At the DFT-HSE06 level, CLiN (Pnma, No. 62) (+1.2% [001]/[010] shear strain) shows a conduction-band effective mass of 1.33 m_e.
At the SCAN level, AuO₃V (R3̄, No. 148) shows a conduction-band effective mass of 2.02 m_e.
At the r2SCAN+rVV10 level, F₆Ni₂Pb (P3̄1m, No. 162) shows a conduction-band effective mass of 2.19 m_e.
At the DFT-r2SCAN level, CdO₈P₂Ti (C2/m, No. 12) (remark: doubtful) shows a conduction-band effective mass of 2.50 m_e.
According to r2SCAN+D3(BJ), C₇H₃F₂As (P2₁/m, No. 11) (at a pressure of 2 GPa) (remark: doubtful: the cell isn't fully relaxed) has a conduction-band effective mass of 2.06 m_e.
According to optB86b-vdW, Cs₂I₅Sc (P4/mmm, No. 123) (uniaxially strained by -0.75% along [001]) (remark: doubtful) has a conduction-band effective mass of 2.94 m_e.
According to PBEsol+D3, Br₃Si (R3̄, No. 148) (lattice fixed to that of SiI₃) has a conduction-band effective mass of 1.10 m_e.
At the HSE06+D3 level, BrFO₂ (Cc, No. 9) (remark: doubtful) shows a conduction-band effective mass of 1.63 m_e.
According to DFT-PBEsol, ordered Ge₀.₂Si₀.₈C (P3m1, No. 156) has a conduction-band effective mass of 0.36 m_e.
At the rVV10 level, C₂₂H₁₅Cl₂O₆P (P1, No. 1) (remark: doubtful) shows a conduction-band effective mass of 4.64 m_e.
According to PBEsol+D3(BJ), AsInS (C2/m, No. 12) has a conduction-band effective mass of 0.19 m_e.
According to rev-vdW-DF2, O (P42/mnm) has a conduction-band effective mass of 1.80 m_e.
At the r2SCAN+rVV10 level, O₂Zr (Pnma, No. 62) shows a conduction-band effective mass of 0.77 m_e.
According to TASK, Ca₃O₉Ti₂Zr (P3̄m1, No. 164) has a conduction-band effective mass of 0.71 m_e.
According to DFT-HSE06, F₆SbTl (R3̄, No. 148) has a conduction-band effective mass of 0.94 m_e.
According to DFT-HSE06, CaMg₅Se₆ (C2/m, No. 12) ((100)-plane biaxial strain: +1.6%, cell clamped out of plane) has a conduction-band effective mass of 0.34 m_e.
At the HSE06+D3 level, ordered Ga₀.₅Al₀.₅Te₀.₃₇₅Se₀.₁₂₅S₀.₅ (P3m1, No. 156) (-4.5% strain along [112̄0], no Poisson relaxation) shows a conduction-band effective mass of 0.49 m_e.
At the rVV10 level, C₁₇H₁₅NO₄ (P1, No. 1) ((001)-plane biaxial strain: +2%, cell clamped out of plane) (remark: doubtful) shows a conduction-band effective mass of 4.99 m_e.
At the HSE06+D3 level, C₉H₈BrNO₂ (P1̄, No. 2) (remark: doubtful) shows a conduction-band effective mass of 2.85 m_e.
At the DFT-r2SCAN level, LiSe₃Ta (Pnma, No. 62) (remark: doubtful: the gap is so narrow that the bands may be inverted) shows a conduction-band effective mass of 0.54 m_e.
At the DFT-HSE06 level, LiNb₁₃O₃₃ (C2/m, No. 12) shows a conduction-band effective mass of 0.84 m_e.
According to rev-vdW-DF2, 2H-GaS (+1.5% strain along [112̄0], no Poisson relaxation) has a conduction-band effective mass of 0.18 m_e.
At the DFT-r2SCAN level, ordered Sn₀.₂Ge₀.₈S₀.₆Te₀.₄ (R3m, No. 160) (biaxial ε∥ = +2.4%, (0001) plane) shows a conduction-band effective mass of 0.28 m_e.
At the DFT-PBEsol level, spinel CdIn2O4 (Fd-3m) (at 4 GPa) shows a conduction-band effective mass of 0.17 m_e.
According to DFT-r2SCAN, GeHfO₄ (P4̄m2, No. 115) has a conduction-band effective mass of 0.29 m_e.
According to EV93, CaNb₂O₆ (P4/mmm, No. 123) (remark: doubtful) has a conduction-band effective mass of 0.44 m_e.
At the GAM level, AuBiCs₂ (Cmcm, No. 63) ((100)-plane biaxial strain: +3%, cell clamped out of plane) shows a conduction-band effective mass of 0.19 m_e.
At the DFT-PBEsol level, FLuO (R3̄m, No. 166) (lattice fixed to that of TbOF) shows a conduction-band effective mass of 0.39 m_e.
According to WC, NaFeAlH6 (P312) (+1.5% biaxial strain in the (0001) plane, other dimensions held) has a conduction-band effective mass of 1.14 m_e.
According to HLE16, zircon LuO₄V has a conduction-band effective mass of 1.62 m_e.
According to DFT (LDA), Ag₂F₅In (Cmcm, No. 63) has a conduction-band effective mass of 0.46 m_e.
According to r2SCAN+D4, C₃₀H₂₀ (P1̄, No. 2) (at a pressure of 1 GPa) (remark: doubtful: the cell isn't fully relaxed) has a conduction-band effective mass of 2.95 m_e.